At the DFT-r2SCAN level, Ce$_{4}$N$_{2}$S$_{3}$ (C2/m, no. 12) shows a states at the Fermi level per eV per atom of its element (Ce 5d) of 0.13, a states at the Fermi level per eV per atom of its element (Ce 4f) of 1.31, a states at the Fermi level per eV per atom of its element (N 2p) of 0.014 and a states at the Fermi level per eV per atom of its element (S 3p) of 0.014.
According to DFT-r2SCAN, MnRhPtIn (I$\bar{4}$m2, no. 119) has a states at the Fermi level per eV per atom of its element (Mn 3d) of 0.084, a states at the Fermi level per eV per atom of its element (Rh 4d) of 0.22, a states at the Fermi level per eV per atom of its element (Pt 5d) of 0.099, a states at the Fermi level per eV per atom of its element (In 5s) of 0.011 and a states at the Fermi level per eV per atom of its element (In 5p) of 0.17.
At the DFT-r2SCAN level, Hf$_{3}$Rh$_{2}$CuGaAl$_{2}$ (Amm2, no. 38) shows a states at the Fermi level per eV per atom of its element (Hf 5d) of 0.29, a states at the Fermi level per eV per atom of its element (Rh 4d) of 0.27, a states at the Fermi level per eV per atom of its element (Cu 3d) of 0.048, a states at the Fermi level per eV per atom of its element (Ga 4s) of 0.029, a states at the Fermi level per eV per atom of its element (Ga 4p) of 0.12 and a states at the Fermi level per eV per atom of its element (Al 3p) of 0.12.
At the DFT-r2SCAN level, Mg$_{4}$Pt$_{3}$Ag (R$\bar{3}$m, no. 166) shows a states at the Fermi level per eV per atom of its element (Pt 5d) of 0.21 and a states at the Fermi level per eV per atom of its element (Ag 4d) of 0.046.
At the DFT-r2SCAN level, Nb$_{2}$AuZn (P2$_{1}$/m, no. 11) shows a states at the Fermi level per eV per atom of its element (Nb 4d) of 1.24, a states at the Fermi level per eV per atom of its element (Au 5d) of 0.19 and a states at the Fermi level per eV per atom of its element (Zn 3d) of 0.032.
According to DFT-r2SCAN, MnCu$_{5}$Zn$_{6}$ (Immm, no. 71) has a states at the Fermi level per eV per atom of its element (Mn 3d) of 0.66, a states at the Fermi level per eV per atom of its element (Cu 3d) of 0.076 and a states at the Fermi level per eV per atom of its element (Zn 3d) of 0.007.
According to DFT-r2SCAN, SrLa$_{3}$Ir (Imma, no. 74) has a states at the Fermi level per eV per atom of its element (Sr 4d) of 0.81, a states at the Fermi level per eV per atom of its element (La 5d) of 1.26, a states at the Fermi level per eV per atom of its element (La 4f) of 0.11 and a states at the Fermi level per eV per atom of its element (Ir 5d) of 0.13.
At the DFT-r2SCAN level, NiAuZn$_{2}$ (P4/mmm, no. 123) shows a states at the Fermi level per eV per atom of its element (Ni 3d) of 0.65, a states at the Fermi level per eV per atom of its element (Au 5d) of 0.069 and a states at the Fermi level per eV per atom of its element (Zn 3d) of 0.008.
At the DFT-r2SCAN level, Ta3Nb4Au (Pmmm) shows a states at the Fermi level per eV per atom of its element (Ta 5d) of 0.75, a states at the Fermi level per eV per atom of its element (Nb 4d) of 0.99 and a states at the Fermi level per eV per atom of its element (Au 5d) of 0.23.
At the DFT-r2SCAN level, Ta3Mo4 (R-3m) shows a states at the Fermi level per eV per atom of its element (Ta 5d) of 0.32 and a states at the Fermi level per eV per atom of its element (Mo 4d) of 0.35.
At the DFT-r2SCAN level, hexagonal Au1 Mn2 N1 (P6₃/mmc) shows a states at the Fermi level per eV per atom of its element (Mn 3d) of 0.36, a states at the Fermi level per eV per atom of its element (Au 5d) of 0.093 and a states at the Fermi level per eV per atom of its element (N 2p) of 0.28.
At the DFT-r2SCAN level, Sc$_{2}$Se (P6$_{3}$/mmc, no. 194) shows a states at the Fermi level per eV per atom of its element (Sc 3d) of 0.87 and a states at the Fermi level per eV per atom of its element (Se 4p) of 0.055.
At the DFT-r2SCAN level, V$_{4}$Cr$_{3}$Al (P4/mmm, no. 123) shows a states at the Fermi level per eV per atom of its element (V 3d) of 0.89, a states at the Fermi level per eV per atom of its element (Cr 3d) of 0.50 and a states at the Fermi level per eV per atom of its element (Al 3p) of 0.33.
At the r²SCAN+rVV10 level, BaAg6Bi2 (P4/mmm) shows a states at the Fermi level per eV per atom of its element (Ba 5d) of 0.31, a states at the Fermi level per eV per atom of its element (Ag 4d) of 0.053, a states at the Fermi level per eV per atom of its element (Bi 6s) of 0.028 and a states at the Fermi level per eV per atom of its element (Bi 6p) of 0.64.
At the DFT-r2SCAN level, Ca$_{3}$YIn$_{12}$ (P4/mmm, no. 123) shows a states at the Fermi level per eV per atom of its element (Ca 3d) of 0.35, a states at the Fermi level per eV per atom of its element (Y 4d) of 0.62, a states at the Fermi level per eV per atom of its element (In 5s) of 0.10 and a states at the Fermi level per eV per atom of its element (In 5p) of 0.29.
At the DFT-r2SCAN level, Ni$_{2}$VSn (C2/m, no. 12) shows a states at the Fermi level per eV per atom of its element (Ni 3d) of 0.40, a states at the Fermi level per eV per atom of its element (V 3d) of 1.29, a states at the Fermi level per eV per atom of its element (Sn 5s) of 0.033 and a states at the Fermi level per eV per atom of its element (Sn 5p) of 0.16.